Simulation summary

r²SCAN gives La4CoBr5 (C2/m, monoclinic) a density ρ of 5.00 g/cm^3, a ΔE vs. competing phases of 12 meV atom⁻¹, a cohesive energy of 4.34 eV atom⁻¹ and a density of states at the Fermi level of 0.36 per eV per atom. r²SCAN gives α-Zn3(PO4)2 a density ρ of 3.83 g/cm^3, a ΔE vs. competing phases of -20 meV atom⁻¹ and a cohesive energy of 4.74 eV atom⁻¹. In experiments on it, the density is 3.83 g/cm³ (monoclinic). r²SCAN predicts that CaNi47Cu16 (I4/mmm, tetragonal) has a density ρ of 9.09 g/cm^3, a ΔE vs. competing phases of 91 meV atom⁻¹, a cohesive energy of 4.34 eV atom⁻¹ and a density of states at the Fermi level of 0.79 per eV per atom. r2SCAN+rVV10 predicts that FeSn2(CN)6 (P-3) has a density ρ of 3.25 g/cm^3, a ΔE vs. competing phases of 249 meV atom⁻¹ and a cohesive energy of 5.58 eV atom⁻¹. r²SCAN gives Gd8Ga7BO24 (P-1, triclinic) a density ρ of 7.86 g/cm^3, a ΔE vs. competing phases of 126 meV atom⁻¹ and a cohesive energy of 6.04 eV atom⁻¹. r2SCAN+rVV10 predicts that Ni2PtSn4 (C2/m) has a density ρ of 10.07 g/cm^3, a ΔE vs. competing phases of -4 meV atom⁻¹, a cohesive energy of 4.59 eV atom⁻¹ and a density of states at the Fermi level of 0.36 per eV per atom. r²SCAN predicts that Fe5Co6Al (Immm, orthorhombic) has a density ρ of 7.99 g/cm^3, a ΔE vs. competing phases of 1 meV atom⁻¹, a cohesive energy of 4.88 eV atom⁻¹ and a density of states at the Fermi level of 0.19 per eV per atom. r2SCAN+rVV10 predicts that K2NiF4-type Ba2ZrO4 has a density ρ of 6.08 g/cm^3, a ΔE vs. competing phases of -8 meV atom⁻¹ and a cohesive energy of 6.57 eV atom⁻¹. r²SCAN predicts that NbVO5 (Pnma, orthorhombic) has a density ρ of 3.22 g/cm^3, a ΔE vs. competing phases of -36 meV atom⁻¹ and a cohesive energy of 6.33 eV atom⁻¹. r²SCAN gives Zr2PtSi2 (C2/m, monoclinic) a density ρ of 8.42 g/cm^3, a ΔE vs. competing phases of 40 meV atom⁻¹, a cohesive energy of 6.36 eV atom⁻¹ and a density of states at the Fermi level of 0.48 per eV per atom. r²SCAN predicts that YIr3Ga2 (P6/mmm, hexagonal) has a density ρ of 13.08 g/cm^3, a ΔE vs. competing phases of 17 meV atom⁻¹, a cohesive energy of 5.90 eV atom⁻¹ and a density of states at the Fermi level of 0.48 per eV per atom. r²SCAN predicts that Hf7Au10 (Cmce, orthorhombic) has a density ρ of 16.65 g/cm^3, a ΔE vs. competing phases of -1 meV atom⁻¹, a cohesive energy of 5.24 eV atom⁻¹ and a density of states at the Fermi level of 0.16 per eV per atom. GGA-PBEsol predicts that Hf44PtB90 (Cmmm, orthorhombic) has a density ρ of 11.40 g/cm^3, a ΔE vs. competing phases of 22 meV atom⁻¹ and a density of states at the Fermi level of 0.10 per eV per atom. MS2 gives PdCu3Ga8 (P4/mmm) a density ρ of 7.73 g/cm^3 and a density of states at the Fermi level of 0.27 per eV per atom. r2SCAN+rVV10 predicts that AuInTe2 (I-42m, tetragonal) has a density ρ of 7.06 g/cm^3, a ΔE vs. competing phases of 8 meV atom⁻¹ and a cohesive energy of 3.14 eV atom⁻¹. r²SCAN predicts that Co7RhPd24 (Pm-3m, cubic) has a density ρ of 11.12 g/cm^3, a ΔE vs. competing phases of 29 meV atom⁻¹, a cohesive energy of 4.27 eV atom⁻¹ and a density of states at the Fermi level of 0.76 per eV per atom.